Computed values

Compound; Symmetry; Theory; Result
CaZnVO4; Imma; DFT (r2SCAN); average distance from Zn to its 6 nearest neighbors 2.234 Å
Zn5NiV4O16; C2/m; hybrid DFT (HSE06); "average distance from Zn to its 6 nearest neighbors 2.108 Å; average distance from Ni to its 6 nearest neighbors 2.085 Å"
Ca4MgZnO6; C2/m; DFT (r2SCAN); "average distance from Zn to its 6 nearest neighbors 2.231 Å; average distance from Mg to its 6 nearest neighbors 2.207 Å"
Zn2ZrTiN4; P2/m; hybrid DFT (HSE06); average distance from Zn to its 6 nearest neighbors 2.250 Å